Computed values

## La3CoGa3Sn2 (P-62m)
r2SCAN results
length of lattice vector a: 7.507 angstrom
c lattice constant: 4.487 angstrom
mass density: 6.992 g/cm³
mean nearest-neighbor separation: 2.833 angstrom
minimum nearest-neighbour distance: 2.739 angstrom

## VW (Pm-3m), Ti_V center, substituted fraction x = 1/16
r2SCAN results
length of lattice vector a: 3.072 angstrom
average nearest-neighbor distance at the 8-coordinate dopant site: 2.696 angstrom
per-atom volume change ΔV/V0: 0.607 %

## MgZnGa4O8 (R3m)
HSE06 results
length of lattice vector a: 5.882 angstrom
c lattice constant: 14.35 angstrom

## Rh2Ni2AsP (P4mm), Ir substituting for Rh (next to 1 P), 1 in 8
r2SCAN results
length of lattice vector a: 3.541 angstrom
c lattice constant: 5.981 angstrom
mean separation between the doped site and its nearest neighbour (NN): 2.247 angstrom
per-atom volume change ΔV/V0: 0.201 %